{"formula": "trigonal Al3 Cu2 Ta3(112̄0)", "sg": "P3m1, trigonal", "case": "film thickness 8.7 Å", "xc": "HSE06 hybrid DFT", "remark": "doubtful: it includes the strain energy of another functional's geometry", "γ_surf [J m-2]": 1.8}
{"formula": "rhombohedral C4 V3 Zr1(112̄0)", "sg": "R3̄m, rhombohedral", "case": "film thickness 6.0 Å", "xc": "HSE12s", "remark": "doubtful: it includes the strain energy of another functional's geometry", "γ_surf [J m-2]": 2.9}
{"formula": "tetragonal Ru4 V5 W1(110)", "sg": "P4/mmm, tetragonal", "case": "film thickness 8.5 Å", "xc": "BEEF-vdW", "remark": "doubtful: it includes the strain energy of another functional's geometry", "γ_surf [J m-2]": 2.6}
{"formula": "hexagonal Co6 Ge6 Sc1(101̄1)", "sg": "P6/mmm, hexagonal", "case": "film thickness 3.8 Å", "xc": "r2SCAN+rVV10", "remark": "doubtful: it includes the strain energy of another functional's geometry", "γ_surf [J m-2]": 1.8}
{"formula": "SrScHfPt2", "sg": "I-4m2", "case": "(100) surface, 9.1 Å film", "xc": "optB86b-vdW", "remark": "doubtful: it includes the strain energy of another functional's geometry", "γ_surf [J m-2]": 1.5}
{"formula": "orthorhombic Hf1 N1 Zr2(100)", "sg": "Cmc2₁, orthorhombic", "case": "film thickness 6.4 Å", "xc": "r2SCAN+SOC", "remark": "doubtful: it includes the strain energy of another functional's geometry", "γ_surf [J m-2]": 2.2}
{"formula": "tetragonal Ir5 Mo1 Ti4(110)", "sg": "P4/mmm, tetragonal", "case": "film thickness 4.0 Å", "xc": "r2SCAN meta-GGA", "γ_surf [J m-2]": 2.4}
{"formula": "monoclinic Nb2 Se4 V1(010)", "sg": "C2/m, monoclinic", "case": "film thickness 8.6 Å", "xc": "DFT-LDA", "remark": "not the ground state; doubtful: it includes the strain energy of another functional's geometry", "γ_surf [J m-2]": 1.3}